Computed values

Task: estimate the r2SCAN+rVV10 result for a free-standing (101) film of 7 cation layers cut from polar orthorhombic (Pca21) HfO2 (polar axis c, bare) (remark: not checked against measurements; it may have no barrier to the lower form; only metastable).
Answer: vacuum level on the side the polarization points toward minus that on the opposite side -2.31 eV

Task: estimate the r2SCAN on r2SCAN+rVV10 geometries result for a slab model of the orthorhombic Pca21 Hf$_{0.5}$Zr$_{0.5}$O$_{2}$ (001) surface (free-standing, 3 cation layers) (polar axis c, Hf and Zr in alternate planes, bare) (remark: not checked against measurements; it may have no barrier to the lower form; only metastable).
Answer: vacuum level on the side the polarization points toward minus that on the opposite side -2.40 eV

Task: estimate the r2SCAN+rVV10 result for a slab model of the orthorhombic Pca21 ZrO$_{2}$ (001) surface (free-standing, 6 cation layers) (polar axis c, at +1.5% biaxial strain, with 1 × (OH⁻ added on the positive face and H⁺ added on the negative face) per 27 Å² cell) (remark: not checked against measurements; sensitive to the arrangement of H).
Answer: vacuum level on the side the polarization points toward minus that on the opposite side 0.20 eV